LAK with a full core hole on r2SCAN geometries predicts that an O atom (neighbours Ga at 1.84 Å (which has 4 O), Ga at 1.85 Å (4 O), Zn at 1.98 Å (4 O)) in amorphous ternary oxide containing gallium and zinc in a mole ratio of 1 to 1 (defect-free quenched configuration #1, spectral broadening 1 eV, measured ZnO peak used as the energy calibration standard) (remark: such values missed their lab check; a learned potential made the glass) has an oxygen K-edge photoabsorption onset (defined by σ reaching 0.25 Mb) of 532.66 eV, an O K-edge XAS intensity-weighted average energy (IWAE, 528–548 eV) of 538.73 eV, a X-ray absorption peak energy Ep (O K edge, 1st of 3 peaks) of 534.7 eV, an O K-edge XAS peak position (peak 2 of 3) of 536.9 eV and an O K-edge photoabsorption peak location (no. 3 of 3) of 545.8 eV. r2SCAN with half a core hole predicts that the mean spectrum of 56 random O atoms in amorphous 5:1:6 indium-gallium-zinc oxide (defect-free, 1 eV broadening, energy axis calibrated against the measured ZnO peak) (remark: such values missed their lab check; a learned potential made the glass) has an oxygen K-edge photoabsorption onset (defined by σ reaching 0.25 Mb) of 531.47 eV, an O K-edge XAS intensity-weighted average energy (IWAE, 528–548 eV) of 538.58 eV, a X-ray absorption peak energy Ep (O K edge, 1st of 2 peaks) of 534.3 eV and an O K-edge XAS peak position (peak 2 of 2) of 537.5 eV. r2SCAN with half a core hole gives an O atom (neighbours Ga at 1.87 Å (which has 5 O), Ga at 1.88 Å (4 O), In at 2.14 Å (6 O)) in amorphous ternary oxide containing indium and gallium in a mole ratio of 1 to 2 (defect-free quenched configuration #2, spectral broadening 1 eV, measured ZnO peak used as the energy calibration standard) (remark: such values missed their lab check; a learned potential made the glass) an oxygen K-edge photoabsorption onset (defined by σ reaching 0.25 Mb) of 532.69 eV, an O K-edge XAS intensity-weighted average energy (IWAE, 528–548 eV) of 538.82 eV, a X-ray absorption peak energy Ep (O K edge, 1st of 3 peaks) of 534.5 eV, an O K-edge XAS peak position (peak 2 of 3) of 537.7 eV and an O K-edge photoabsorption peak location (no. 3 of 3) of 542.8 eV. LAK with a full core hole on r2SCAN geometries gives an O atom (neighbours In at 2.10 Å (which has 5 O), In at 2.17 Å (5 O), In at 2.26 Å (6 O), In at 2.35 Å (6 O); 2.31 Å from the defect) at an O vacancy (charge +2; the missing O was bonded to 2 In and 2 Ga; nearest metals In at 2.3 Å, Ga at 2.5 Å, In at 2.6 Å, Ga at 3.0 Å and Ga at 3.3 Å) in a-InGaZnO4 at a low density of 5.53 g/cm³ (broadening width 1 eV, energies corrected to reproduce the experimental peak in ZnO) (remark: such values missed their lab check; a learned potential made the glass) an oxygen K-edge photoabsorption onset (defined by σ reaching 0.25 Mb) of 531.64 eV, an O K-edge XAS intensity-weighted average energy (IWAE, 528–548 eV) of 537.78 eV, a X-ray absorption peak energy Ep (O K edge, 1st of 2 peaks) of 533.0 eV and an O K-edge XAS peak position (peak 2 of 2) of 538.4 eV. r2SCAN with half a core hole predicts that an O atom (neighbours Ga at 1.90 Å (which has 4 O), Ga at 1.93 Å (4 O), Ga at 1.94 Å (5 O)) in amorphous 1:4:1 indium-gallium-zinc oxide (defect-free quenched configuration #7, spectral broadening 1 eV, measured ZnO peak used as the energy calibration standard) (remark: such values missed their lab check; a learned potential made the glass) has an oxygen K-edge photoabsorption onset (defined by σ reaching 0.25 Mb) of 532.84 eV, an O K-edge XAS intensity-weighted average energy (IWAE, 528–548 eV) of 539.16 eV, a X-ray absorption peak energy Ep (O K edge, 1st of 2 peaks) of 537.2 eV and an O K-edge XAS peak position (peak 2 of 2) of 540.5 eV. r2SCAN with half a core hole predicts that an O atom (neighbours Zn at 1.91 Å (which has 4 O), Zn at 1.94 Å (4 O), Zn at 1.96 Å (4 O), Ga at 2.05 Å (4 O)) in amorphous ternary oxide containing gallium and zinc in a mole ratio of 1 to 2 (defect-free quenched configuration #7, spectral broadening 1 eV, measured ZnO peak used as the energy calibration standard) (remark: such values missed their lab check; a learned potential made the glass) has an oxygen K-edge photoabsorption onset (defined by σ reaching 0.25 Mb) of 532.62 eV, an O K-edge XAS intensity-weighted average energy (IWAE, 528–548 eV) of 538.99 eV, a X-ray absorption peak energy Ep (O K edge, 1st of 3 peaks) of 535.1 eV, an O K-edge XAS peak position (peak 2 of 3) of 537.3 eV and an O K-edge photoabsorption peak location (no. 3 of 3) of 542.8 eV. r2SCAN with a full core hole predicts that a random O atom in amorphous ternary oxide containing indium and gallium in a mole ratio of 1 to 5 (no defects) (remark: such values missed their lab check; a learned potential made the glass) has a photon energy at which the O K-edge absorption cross-section rises to 0.25 Mb (mean of 64 sites, 1 eV broadening, calibrated on the experimental ZnO peak) of 532.60 eV, a lower end of the range of oxygen K-edge onsets across 64 sites (defined at 0.25 Mb, 1 eV spectral broadening, energy axis calibrated with the measured ZnO peak) of 530.98 eV, a highest O K-edge XAS onset energy among 64 sites (at a cross section of 0.25 Mb, broadened by 1 eV, aligned to the experimental ZnO peak) of 533.24 eV, a standard deviation (1σ) of the O K-edge absorption onset over 64 sites of 0.46 eV, a mean O K-edge absorption onset over the 37 sites bonded to 3 Ga (cross-section threshold 0.25 Mb, 1 eV broadening, calibrated to the measured ZnO peak) of 532.79 eV and an O K-edge XANES onset at 0.25 Mb (mean of the 21 sites with 1 In and 2 Ga nearest neighbours, broadened by 1 eV, energy scale aligned to the measured ZnO peak) of 532.37 eV. r2SCAN with half a core hole gives a random O atom in amorphous ternary oxide containing indium and zinc in a mole ratio of 1 to 5 (no defects) (remark: such values missed their lab check; a learned potential made the glass) an O K-edge XANES onset at 0.25 Mb (mean of the 20 sites with 1 In and 3 Zn nearest neighbours, broadened by 1 eV, energy scale aligned to the measured ZnO peak) of 531.63 eV, a mean O K-edge absorption onset over the 16 sites bonded to 4 Zn (cross-section threshold 0.25 Mb, 1 eV broadening, calibrated to the measured ZnO peak) of 531.90 eV, a 48-site mean of the normalised first moment M1/M0 of the O K-edge XAS (528–548 eV integration window, 1 eV broadening, calibrated against the measured ZnO peak) of 538.77 eV, a lowest O K-edge XAS centroid among 48 sites (528–548 eV window, 1 eV broadening, aligned to the experimental peak of ZnO) of 538.16 eV, a max E_centroid across 48 sites for O K-edge XAS (528–548 eV, 1 eV broadening, calibrated on the measured ZnO peak) of 539.19 eV and a 1-standard-deviation spread in the center of gravity of the O K-edge absorption spectrum over 48 sites of 0.22 eV. r2SCAN with half a core hole gives an O atom (neighbours Ga at 1.91 Å (which has 4 O), Zn at 1.96 Å (4 O), Zn at 2.04 Å (4 O), Zn at 2.07 Å (4 O); 2.21 Å from the defect) at an O vacancy (charge +2; the missing O was bonded to 2 Ga and 2 Zn; nearest metals Ga at 2.1 Å, Zn at 2.2 Å, Zn at 2.4 Å, Ga at 2.4 Å and Zn at 3.2 Å) in amorphous 2:1:3 indium-gallium-zinc oxide (broadening width 1 eV, energies corrected to reproduce the experimental peak in ZnO) (remark: such values missed their lab check; a learned potential made the glass) an oxygen K-edge photoabsorption onset (defined by σ reaching 0.25 Mb) of 531.88 eV, an O K-edge XAS intensity-weighted average energy (IWAE, 528–548 eV) of 539.19 eV, a X-ray absorption peak energy Ep (O K edge, 1st of 4 peaks) of 534.8 eV, an O K-edge XAS peak position (peak 2 of 4) of 537.1 eV, an O K-edge photoabsorption peak location (no. 3 of 4) of 540.0 eV and an O K-edge XAS peak position (4th of 4 peaks) of 545.1 eV. r2SCAN with half a core hole gives an O atom (neighbours Ga at 1.91 Å (which has 5 O), In at 2.10 Å (5 O), In at 2.12 Å (6 O)) in amorphous ternary oxide containing indium and gallium in a mole ratio of 1 to 1 (defect-free quenched configuration #8, spectral broadening 1 eV, measured ZnO peak used as the energy calibration standard) (remark: such values missed their lab check; a learned potential made the glass) an oxygen K-edge photoabsorption onset (defined by σ reaching 0.25 Mb) of 531.51 eV, an O K-edge XAS intensity-weighted average energy (IWAE, 528–548 eV) of 538.76 eV, a X-ray absorption peak energy Ep (O K edge, 1st of 4 peaks) of 534.6 eV, an O K-edge XAS peak position (peak 2 of 4) of 537.9 eV, an O K-edge photoabsorption peak location (no. 3 of 4) of 539.8 eV and an O K-edge XAS peak position (4th of 4 peaks) of 543.5 eV. r2SCAN with a full core hole gives an O atom (of a hydroxyl; neighbours Ga at 1.87 Å (which has 4 O), In at 2.07 Å (6 O); H at 1.019 Å; 1.02 Å from the defect) at interstitial H (charge +1; as a hydroxyl; nearest metals Ga at 2.4 Å, In at 2.6 Å, In at 2.9 Å, In at 2.9 Å and In at 3.1 Å) in amorphous 3:2:1 indium-gallium-zinc oxide (broadening width 1 eV, energies corrected to reproduce the experimental peak in ZnO) (remark: such values missed their lab check; a learned potential made the glass; includes a lasting rearrangement of the glass) an oxygen K-edge photoabsorption onset (defined by σ reaching 0.25 Mb) of 533.31 eV, an O K-edge XAS intensity-weighted average energy (IWAE, 528–548 eV) of 539.73 eV, a X-ray absorption peak energy Ep (O K edge, 1st of 2 peaks) of 535.9 eV and an O K-edge XAS peak position (peak 2 of 2) of 539.4 eV. r2SCAN with half a core hole predicts that an O atom (neighbours In at 2.05 Å (which has 6 O), In at 2.14 Å (6 O), In at 2.24 Å (7 O), In at 2.57 Å (6 O)) in amorphous In2O3 (a-In2O3) (defect-free quenched configuration #6, spectral broadening 1 eV, measured ZnO peak used as the energy calibration standard) (remark: such values missed their lab check; a learned potential made the glass) has an oxygen K-edge photoabsorption onset (defined by σ reaching 0.25 Mb) of 531.38 eV, an O K-edge XAS intensity-weighted average energy (IWAE, 528–548 eV) of 538.22 eV, a X-ray absorption peak energy Ep (O K edge, 1st of 3 peaks) of 533.4 eV, an O K-edge XAS peak position (peak 2 of 3) of 537.5 eV and an O K-edge photoabsorption peak location (no. 3 of 3) of 539.4 eV.